DFT results

nitrogen incorporated in place of oxygen in an amorphous InGaZnO4 network quenched at 270 kelvin per picosecond, on O site, pre-defect bond distances to Ga/In/In = 1.82/2.14/2.32 Å by DFT (r2SCAN) (remark: a learned potential made the glass; not checked against measurements, and a related check on crystals missed; one site in one model) → reaction energy of filling the O vacancy (negative if favourable) (from ½N2, charge 0 when empty and -1 when filled, Fermi level at the conduction band minimum) 0.41 eV, reaction energy of filling the O vacancy (negative if favourable) (from ½N2, charge +2 when empty and -1 when filled, Fermi level at the conduction band minimum) 0.85 eV